First-principles data

titanium monohydride (P63/mmc, hexagonal) was studied in DFT-r2SCAN, where its enthalpy of formation equals -0.3 eV per atom.
Within DFT-r2SCAN, AgAsTeO6 (P312) is found to have a ρ of 5.82 g cm⁻³, a decomposition energy (negative if stable) of -26 meV per atom and a cohesive energy (E_coh) of 3.77 eV per atom.
Within DFT-r2SCAN, GdLaF6 (P-6m2, hexagonal) (remark: the magnetic order is undecided) is found to have a maximum local moment m_max of 6.89 Bohr magnetons, a magnetization of 0.79 T and a min(E_non-FM) − E_FM of 0.0 meV per magnetic atom.
Within DFT-r2SCAN, Cs3BiF6 (Pm-3n) is found to have a net magnetic moment μ of 0.0 μB/atom.
Within r2SCAN+rVV10, Ga2AuLa (Cmcm, orthorhombic) is found to have a net magnetic moment μ of 0.0 μB/atom.
Within DFT-PBE, AlCrB2O6 (R-3, rhombohedral) is found to have a ρ of 3.84 g cm⁻³, a decomposition energy (negative if stable) of 25 meV per atom and a cohesive energy (E_coh) of 6.30 eV per atom.
Eu2SiN3H (Immm, orthorhombic) was studied in DFT-r2SCAN, where its average volume per atom equals 11 Å³/atom.
FeCoCuO4 (Imma, orthorhombic) was studied in r2SCAN+U, where its maximum local moment m_max equals 3.98 Bohr magnetons, its magnetization equals 0.63 T, its spin polarization ratio at the Fermi energy (absolute value) equals 11 % and its min(E_non-FM) − E_FM equals -96 meV per magnetic atom.
Ni3Mn2Ca (P6/mmm, hexagonal) was studied in DFT-r2SCAN, where its ρ equals 5.97 g cm⁻³, its cohesive energy (E_coh) equals 3.89 eV per atom and its DOS at the Fermi level equals 0.289 per eV per atom.
Within DFT-PBE, WMoC2 (P-6m2) is found to have a ρ of 12.05 g cm⁻³, a decomposition energy (negative if stable) of 2 meV per atom, a cohesive energy (E_coh) of 7.74 eV per atom and a DOS at the Fermi level of 0.18 per eV per atom.
Within DFT-r2SCAN, Be3SiB2 (P-4m2, tetragonal) is found to have a net magnetic moment μ of 0.0 μB/atom.
TiSrF5 (C2/c, monoclinic) (gap: HSE06, wavelength: 589, thickness: 500) was studied in r2SCAN with independent particles and HSE06's gap, where absorption reaches 1 per μm (remark: by direct transitions alone, 1.72 eV above the indirect gap), where its E(α = 1 μm⁻¹) equals 5.28 eV.